Calculated properties

hcp Co (space group P63/mmc), W on Co's site next to a vacancy of Co, in the lowest form on its migration path; GGA-PBEsol; local magnetic moment on the solute atom: -0.5 μB; defect-induced change in total magnetic moment: -7.2 μB
alpha-elemental iron, substitutional rhodium; RPBE; local magnetic moment on the solute atom: 0.7 μB; defect-induced change in total magnetic moment: 0.5 μB